DFT results

compound  system  method  remark  thermodynamically stable charge state with E<sub>F</sub> at the valence band maximum of amorphous Al<sub>2</sub>O<sub>3</sub> [e]  q at E<sub>F</sub> = E<sub>CBM</sub> of amorphous Al<sub>2</sub>O<sub>3</sub> [e]
missing O atom with 2 H atoms added, near the boundary of amorphous Al<sub>2</sub>O<sub>3</sub> on amorphous SiO<sub>2</sub>  depth in a-Al<sub>2</sub>O<sub>3</sub> = 0.6 Å, relative to interface 1  HISS  one site in one model; shallow levels aren't counted; the passivant doesn't stay bonded at the defect; includes a wider rearrangement of the stack; its depth differs with its charge  4  0.00